Calculated properties

ordered PtS1.5Se0.5, Sb_S (site 3 of 3) in a sheet, 1 of 18 replaced
functional: hybrid DFT (HSE06)
remark: doubtful: it includes the strain energy of another functional's geometry
substitution energy: 1.41 eV

NbMo7 in P4/mmm, W substituting for Nb, 1 in 4
functional: MACE-MPA-0 (machine-learned potential)
substitution energy: 0.32 eV

Sc4Sb2AsTe in P2/m, W_Sc (next to 2 As, 3 Sb and 1 Te), 1 of 16 replaced
functional: DFT-PBEsol
substitution energy: 4.30 eV

BaInSnH in P3m1, Pb substituting for In, 1 in 9
functional: hybrid DFT (HSE06)
remark: doubtful
substitution energy: 1.27 eV

cubic perovskite SrFeO3 in Pm-3m, V substituting for Fe, 1 in 7
functional: DFT (r2SCAN)
substitution energy: -4.23 eV

Rh2O3(II), P_O (site 1 of 2), 1 of 24 replaced
functional: SevenNet-0 (machine-learned potential)
substitution energy: 3.03 eV

ordered CdS0.2Te0.8 in Cm, P_Te (site 4 of 4), 1 of 12 replaced
functional: hybrid DFT (HSE06)
remark: doubtful: it includes the strain energy of another functional's geometry
substitution energy: 2.18 eV

InRuLa3 in R3c, Ag_In, 1 of 6 replaced
functional: MS1
remark: doubtful: it includes the strain energy of another functional's geometry
substitution energy: 0.85 eV

CuAg4Mg5 in P4/mmm, Ni_Ag (8-fold site), 1 of 16 replaced
functional: SevenNet-0 (machine-learned potential)
substitution energy: 0.15 eV

RuLaBa2O6 in R-3, Ti_La, 1 of 4 replaced
functional: optPBE-vdW
remark: not the ground state; doubtful: it includes the strain energy of another functional's geometry
substitution energy: 1.17 eV

V4Co5Sb5 in I-4, Hf substituting for V, 1 in 8
functional: DFT-PBEsol
substitution energy: -0.34 eV

Pt4Sr3Ge2 in C2/m, K_Sr (12-fold site), 1 of 9 replaced
functional: WC
remark: doubtful: it includes the strain energy of another functional's geometry
substitution energy: 1.99 eV

SnZnSb2 in I-42d, Si_Sn, 1 of 8 replaced
functional: hybrid DFT (HSE06)
remark: doubtful: it includes the strain energy of another functional's geometry
substitution energy: 0.47 eV

Rb2SrCaAs2 in P-4m2, S substituting for As, 1 in 8
functional: hybrid DFT (HSE06)
remark: doubtful: it includes the strain energy of another functional's geometry
substitution energy: -0.48 eV

A15 IrTi3, Pd_Ti, 1 of 24 replaced
functional: DFT-PBEsol
substitution energy: -0.68 eV

ordered HfSe1.75Te0.25 in P3m1, Cl_Se (site 4 of 7), 1 of 21 replaced
functional: PET-MAD-S 1.6 (machine-learned potential)
remark: doubtful: it includes the strain energy of another functional's geometry
substitution energy: -0.56 eV